DFT results

[r2SCAN+rVV10] freestanding (110)-oriented tetragonal ZrO2 (P42/nmc) thin film with a thickness of 6 cation layers, 1 oxygen per 26 Å² of each face exchanged for 2 chlorine apiece, indices for lattice parameters 3.6, 3.6 and 5.2 Å (remark: not checked against measurements; the bare film is only metastable; it may have no barrier to the lower form; only metastable): ΔE per O → 2 Cl exchange vs. the bare slab (HCl in, H2O out, negative if favorable) = -1.535 eV, change in ionization potential relative to the bare film (from the bulk VBM, averaged over both surfaces) = 0.92 eV
[r2SCAN+rVV10] a free-standing (011) film of 8 cation layers cut from polar orthorhombic (Pca21) Hf0.5Zr0.5O2, polar axis c, Hf and Zr in alternate planes, with 1 × (Cl⁻ added on the positive face and H⁺ added on the negative face) per 37 Å² cell (remark: not checked against measurements; the bare film is only metastable): adsorption energy ΔE_ads of HCl on the bare slab, normalized per pair of surface charges added (negative if stabilizing) = -3.414 eV